Computed values

## amorphous HfO2 with no terminating surface groups, reaction HfCp(NMe2)3 → Hf(C5H5)(NMe2)2* + NMe2* (HfCp(NMe2)3 = (cyclopentadienyl)tris(dimethylamido)hafnium), 1.19 nm² cell, gas at 10 Pa
transition-state theory on optB88-vdW//r2SCAN+rVV10 results
remark: r2SCAN+rVV10 missed its lab check on sticking probabilities; one patch of a glass that a learned potential made
log10 of the reverse rate constant in s⁻¹ at 250 °C: 0.0
decadic logarithm of the reaction probability per incident molecule at 250 °C: 0.0

## bare TiN(100), reaction Ru(EtCp)2 → C14H17Ru* + H* (by C-H scission, on the surface's metal atoms; Ru(EtCp)2 = bis(ethylcyclopentadienyl)ruthenium) at a full inhibitor layer of p-toluidine (bound by toluidine → C7H8N* + ½ H2; 5.6 per nm²), 1.78 nm² cell, gas at 10 Pa
transition-state theory on rev-vdW-DF2//r2SCAN+rVV10 results
remark: not checked against measurements; a surface atom is drawn up, over an unknown barrier; from a constrained structure, not a true saddle; its electronic state is in doubt; with estimated vibrations
Arrhenius parameter Ea for the rate constant from the adsorbed state at 250 °C: 7.10 eV
log10 of the surface reaction rate constant relative to the adsorbed state, k in s⁻¹, T = 250 °C: -55.0
decadic logarithm of the reaction probability per incident molecule at 250 °C: -69.4

## pristine Cu(111), reaction C8H17S* + H2O → OctSH + OH* at a full inhibitor layer of 1-octanethiol (bound by OctSH → C8H17S* + ½ H2; 6.1 per nm²), 1.48 nm² cell
r2SCAN+rVV10 results
remark: this method missed its lab check on layers' densities and losses
reaction energy to the adsorbed products, relative to the separated reactants: 0.85 eV
reaction energy between isolated reactants and isolated products: 2.44 eV
annealed-surface reaction energy, separated reactants to separated products: 2.23 eV
desorption energy of the gaseous by-product: 1.59 eV

## O-precovered W(110) (θ = 0.5 ML, threefold hollows, 2×1 structure), tetrakis(dimethylamido)hafnium adsorbed on a full inhibitor layer of (dimethylamino)trimethylsilane (bound by SiMe3(NMe2) → SiC3H9* + C2H6N*; 1.2 per nm²), 1.70 nm² cell
transition-state theory on r2SCAN+rVV10 results
remark: not checked against measurements; with estimated vibrations
Arrhenius activation energy of molecular desorption at 250 °C: 0.80 eV
log10 of the prefactor of molecular desorption in s⁻¹ at 250 °C: 19.1
150 °C rate constant for desorption as the intact molecule, as log10(k/s⁻¹): 9.6
250 °C rate constant for desorption as the intact molecule, as log10(k/s⁻¹): 11.4
350 °C rate constant for desorption as the intact molecule, as log10(k/s⁻¹): 12.6

## hydroxylated rutile SnO2(110), with 4.7 terminal OH and 4.7 bridging OH per nm², reaction O-H* + RuO4 → O-RuO3(OH)*, 1.29 nm² cell, gas at 10 Pa
transition-state theory on rev-vdW-DF2//r2SCAN+rVV10 results
remark: this method missed its lab check on sticking probabilities; sensitive to the slab's thickness
Arrhenius parameter Ea for the rate constant from the adsorbed state at 250 °C: 1.06 eV
log10 of the surface reaction rate constant relative to the adsorbed state, k in s⁻¹, T = 250 °C: 0.8
log₁₀ of the forward reaction rate per surface site (s⁻¹) at 250 °C, back reaction ignored: -8.1

## pristine Co(0001), reaction [C4H10O3P]* + HfCl4 → Cl* + [C4H10O3P]HfCl3* at a full inhibitor layer of butylphosphonic acid (bound by BuPO3H2 → PC4H10O3* + ½ H2; 5.4 per nm²), less one molecule per cell,, 1.47 nm² cell, gas at 10 Pa
transition-state theory on optB88-vdW//r2SCAN+rVV10 results
remark: not checked against measurements; from a constrained structure, not a true saddle; the product can fall back, so it assumes a further step that takes 1 s; the top may be a constrained point on the way into the layer; with estimated vibrations
log10 of the net turnover frequency in s⁻¹ at 150 °C, neglecting competing reactions: -2.7
log10 of the net turnover frequency in s⁻¹ at 250 °C, neglecting competing reactions: -2.6
log10 of the net turnover frequency in s⁻¹ at 350 °C, neglecting competing reactions: -3.9

## a-SiO2 (4.1 OH/nm²), reaction O-H* + RuCpEt(CO)2 → O-RuEt(CO)2* + CpH (RuCpEt(CO)2 = dicarbonyl(cyclopentadienyl)(ethyl)ruthenium) at a full inhibitor layer of bis(dimethylamino)dimethylsilane (bound by SiMe2(NMe2)2 + H* → SiC4H12N* + C2H7N; 2.1 per nm²), 1.45 nm² cell, gas at 10 Pa
transition-state theory on rev-vdW-DF2//r2SCAN+rVV10 results
remark: not checked against measurements; an unconfirmed saddle; one patch of a glass that a learned potential made; the separated products may be too high; the slab has a lower form; with estimated vibrations
log10 of the net turnover frequency in s⁻¹ at 150 °C, neglecting competing reactions: -22.4
log10 of the net turnover frequency in s⁻¹ at 250 °C, neglecting competing reactions: -18.5
log10 of the net turnover frequency in s⁻¹ at 350 °C, neglecting competing reactions: -15.8

## Si0.5Ge0.5(100) with OH on the Si end and H on the Ge end of each dimer, placed on alternate sides of the row, inhibitor layer of aniline (bound by aniline → C6H6N* + H*, opening a bond of the surface), 1.22 nm² cell
optB88-vdW//r2SCAN+rVV10 results
remark: r2SCAN+rVV10 missed its lab check on layers' densities and losses; this layer may not form
reaction energy per added molecule from 0 to 0.8 per nm²: -0.96 eV

## bare Mo(110), reaction [C4H9O3P]H* + MoF6 → [C4H9O3P]MoF5* + HF at a full inhibitor layer of butylphosphonic acid (bound by BuPO3H2 → PC4H10O3* + ½ H2; 5.9 per nm²), 1.54 nm² cell, gas at 10 Pa
transition-state theory on r2SCAN+rVV10 results
remark: not checked against measurements; each molecule is taken to wait as the bound ion; from a constrained structure, not a true saddle; its electronic state is in doubt; with estimated vibrations
decadic logarithm of the reaction probability per incident molecule at 400 °C: -24.8

## hydroxyl-covered wurtzite ZnO(0001) (bridging OH coverage 5.6 nm⁻²), reaction [C4H9S]* + Hf(NMe2)4 → NMe2* + [C4H9S]Hf(NMe2)3 (Hf(NMe2)4 = tetrakis(dimethylamido)hafnium) at a full inhibitor layer of butanethiol (bound by BuSH + OH* → C4H9S* + H2O; 5.5 per nm²), 1.44 nm² cell, gas at 10 Pa
transition-state theory on r2SCAN+rVV10 results
remark: not checked against measurements; from a constrained structure, not a true saddle; the polar slab has an unscreened field; with estimated vibrations
Arrhenius parameter Ea for the rate constant from the adsorbed state at 250 °C: 6.51 eV
log10 of the prefactor of the reaction from the adsorbed state in s⁻¹ at 250 °C: 7.7
log10 of the surface reaction rate constant relative to the adsorbed state, k in s⁻¹, T = 250 °C: -55.1
decadic logarithm of the reaction probability per incident molecule at 250 °C: -69.8

## pristine Ru(0001), reaction [C6H6N]* + CCTBA → [C6H6N]Co2(CO)5(C6H10)* + CO (CCTBA = dicobalt hexacarbonyl tert-butylacetylene) at a full inhibitor layer of aniline (bound by aniline → C6H6N* + ½ H2; 1.9 per nm²), 1.57 nm² cell
optB88-vdW//r2SCAN+rVV10 results
remark: not checked against measurements; a spectator ligand has slipped on or left its metal
reaction energy to the adsorbed products, relative to the separated reactants: -1.25 eV
reaction energy between isolated reactants and isolated products: 0.62 eV

## amorphous MoO3 with 4.1 OH per nm² (a model of molybdenum's native oxide), carrying the product of Ru(chd)(CO)3 → Ru(chd)(CO)2* + CO, reaction Ru(chd)(CO)2* + H2 → RuH(chd)(CO)2* + H* (with that H on an atom that held the fragment), 1.46 nm² cell, gas at 10 Pa
transition-state theory on HSE06-D3(BJ)//r2SCAN+rVV10 results
remark: not checked against measurements; a spin crossing wasn't calculated; its electronic state is in doubt; one patch of a glass that a learned potential made; the precursor's own reaction is doubtful; the product can fall back, so it assumes a further step that takes 1 s
log10 of the net turnover frequency in s⁻¹ at 150 °C, neglecting competing reactions: 0.1
log10 of the net turnover frequency in s⁻¹ at 250 °C, neglecting competing reactions: -0.1
log10 of the net turnover frequency in s⁻¹ at 350 °C, neglecting competing reactions: -1.6
log10 of the net turnover frequency in s⁻¹ at 450 °C, neglecting competing reactions: -2.8

## pristine Pt(111), reaction MoCl5 → MoCl4* + Cl* at a full inhibitor layer of butanal (bound by butanal → C4H7O* + ½ H2; 5.4 per nm²), 1.67 nm² cell, gas at 10 Pa
transition-state theory on optB88-vdW//r2SCAN+rVV10 results
remark: not checked against measurements; a product has no bond to the surface, and might desorb; the adsorbed precursor is ionized, so this holds only at about one per cell; the inhibitors move aside, over an unknown barrier; the product can fall back, so it assumes a further step that takes 1 s; the reference layer relaxed to a lower form; with estimated vibrations
log10 of the net turnover frequency in s⁻¹ at 250 °C, neglecting competing reactions: -12.8
log10 of the net turnover frequency in s⁻¹ at 400 °C, neglecting competing reactions: -13.0
log10 of the net turnover frequency in s⁻¹ at 550 °C, neglecting competing reactions: -13.1

## bare cubic TaN(100), distorted, reaction Hf(NMe2)4 → Hf(NMe2)3* + NMe2* (Hf(NMe2)4 = tetrakis(dimethylamido)hafnium) at a full inhibitor layer of ethanol (bound by EtOH → C2H5O* + ½ H2; 7.8 per nm²), less one molecule per cell,, 1.54 nm² cell
r2SCAN+rVV10 results
remark: not checked against measurements; a structure isn't fully relaxed; from a constrained structure, not a true saddle; its electronic state is in doubt; the ideal slab's distortion is peculiar to this cell; the inhibitors move aside, over an unknown barrier
ETS − EIS, with the adsorbed state as initial state (IS): 3.81 eV

## amorphous Si3N4 with 4.3×10¹⁴ cm⁻² NH2 and 4.3×10¹⁴ cm⁻² NH, reaction N-H* + HfCp(NMe2)3 → N-Hf(C5H5)(NMe2)2* + HNMe2 (HfCp(NMe2)3 = (cyclopentadienyl)tris(dimethylamido)hafnium) at a full inhibitor layer of octylphosphonic acid (bound by OctPO3H2 + NH2* → PC8H18O3* + NH3; 4.3 per nm²), 1.16 nm² cell, gas at 10 Pa
transition-state theory on optB88-vdW//r2SCAN+rVV10 results
remark: not checked against measurements; from a constrained structure, not a true saddle; its edge-sharing tetrahedra may be unusually reactive; one patch of a glass that a learned potential made; other bonds change too; the final products' energy is unknown; the slab has a lower form; with estimated vibrations
log10 of the net turnover frequency in s⁻¹ at 150 °C, neglecting competing reactions: -171.0
log10 of the net turnover frequency in s⁻¹ at 250 °C, neglecting competing reactions: -139.1
log10 of the net turnover frequency in s⁻¹ at 350 °C, neglecting competing reactions: -117.5

## La2O3(0001) (hexagonal, hydroxylated, 10.0 OH/nm²), reaction MoO2Cl2 → MoO2Cl* + Cl* at a full inhibitor layer of butanethiol (bound by BuSH + OH* → C4H9S* + H2O; 5.8 per nm²), less one molecule per cell,, 1.20 nm² cell, gas at 10 Pa
transition-state theory on rev-vdW-DF2//r2SCAN+rVV10 results
remark: not checked against measurements; from a constrained structure, not a true saddle; in the adsorbed product the ligand only bridges to the surface; the product can fall back, so it assumes a further step that takes 1 s; the slab has a lower form; the surface has many forms, and lower ones may exist; the top may be a constrained point on the way into the layer; the top of the way in, as none of the reaction's own was located; with estimated vibrations
log10 of the net turnover frequency in s⁻¹ at 250 °C, neglecting competing reactions: -10.1
log10 of the net turnover frequency in s⁻¹ at 400 °C, neglecting competing reactions: -11.1
log10 of the net turnover frequency in s⁻¹ at 550 °C, neglecting competing reactions: -11.7

## hydroxylated monoclinic ZrO2(-111), with 4.5 bridging OH per nm², carrying the product of Mo(C6H6)2 → Mo(C6H6)* + C6H6, reaction Mo(C6H6)* + H2 → Mo(H2)* + C6H6 (with the co-reactant's H-H bond parted), 1.33 nm² cell
ωB97M-V//r2SCAN+rVV10 results
remark: not checked against measurements; the precursor's own reaction is doubtful
reaction energy between isolated reactants and isolated products: 2.52 eV
annealed-surface reaction energy, separated reactants to separated products: 1.88 eV

## pristine Ir(111), (cyclopentadienyl)tris(dimethylamido)hafnium adsorbed, 1.02 nm² cell, gas at 10 Pa
transition-state theory on rev-vdW-DF2//r2SCAN+rVV10 results
remark: this method missed its lab check on desorption; crowded by its periodic images; the adsorbed molecule has a nearly broken bond
log10 of the equilibrium fractional coverage by the intact molecule at 250 °C, ignoring reactions: 0.0

## a-Al2O3 with 7.2 F/nm², methoxo(methyl)bis(methylcyclopentadienyl)hafnium adsorbed, 2.22 nm² cell
transition-state theory on rev-vdW-DF2//r2SCAN+rVV10 results
remark: not checked against measurements; one patch of a glass that a learned potential made; the slab has a lower form
Arrhenius activation energy of molecular desorption at 250 °C: 1.84 eV
150 °C rate constant for desorption as the intact molecule, as log10(k/s⁻¹): -1.3
250 °C rate constant for desorption as the intact molecule, as log10(k/s⁻¹): 2.9
350 °C rate constant for desorption as the intact molecule, as log10(k/s⁻¹): 5.8
450 °C rate constant for desorption as the intact molecule, as log10(k/s⁻¹): 7.8

## Si(110) slab with one H adsorbed on each Si atom of the top layer, Ge2H6 adsorbed, 1.25 nm² cell
transition-state theory on ωB97M-V//r2SCAN+rVV10 results
remark: not checked against measurements
150 °C rate constant for desorption as the intact molecule, as log10(k/s⁻¹): 12.8